fluorinated (1̄11) facet of m-HfO₂ carrying 18.3 F per nm², one impact of a neutral 25 eV Cl atom, normal incidence at 0 K, aimed 0.1 Å off the highest Hf, the path missing an F 1.8 Å above the top by 0.54 Å and a top-level Hf by 0.10 Å, when the force on the projectile is largest by RPBE on r2SCAN geometries (remark: not checked against measurements; one trajectory, not a mean) -> potential energy relative to the slab at rest and the projectile at infinity 9.83 eV